Within HSE03, Cu₂CaGeTe₄ (space group I-42m) (under biaxial strain of -0.8% in the (100) plane) is found to have a computed E_g^dir of 1.454 eV, an E(ε) − E(0) of 0.440 meV atom⁻¹ and an average in-plane stress (tensile positive) of -0.287 GPa.
RbLiSnCl₆ (space group P312) (under 2 GPa) was studied in HISS, where its computed E_g^dir equals 5.183 eV.
AlGa₂SbO₇ (space group Cm) was studied in PBEsol, where its computed E_g^dir equals 1.870 eV.
ZrSn₂S₄Se₂ (space group P3m1) (uniaxial strain ε = +1.5% along [11-20]) was studied in HSE06+D3(BJ), where its computed E_g^dir equals 1.857 eV, its E(ε) − E(0) equals 1.920 meV atom⁻¹ and its axial stress under uniaxial loading (tensile positive) equals 1.796 GPa.